{"compound": "Fe2TiSi", "space_group": "#225", "method": "r²SCAN", "mean static permittivity": 48.6, "mean polar phonon [meV]": 55, "mean phonon [meV]": 37}